- tetragonal Mn2WCs2As4 (P42/nnm): r²SCAN+rVV10 largest atomic moment 3.97 μB, magnetisation 0.00 T, size of the spin polarisation at Fermi level 0.0 %, lead of parallel spins over the best other order -40.5 meV per magnetic atom